Computed values

Formula, Space group, Theory, Remark, Mixing energy relative to Ca5N2Se2 and Ca5N2S2 in the C2/m structure [meV/atom]
ordered Ca5N2Se1.5S0.5, P1, vdW-DF2, doubtful: it includes the strain energy of another functional's geometry, 1.053
ordered Ca5N2Se0.5S1.5, P1, HSE06, -, 1.484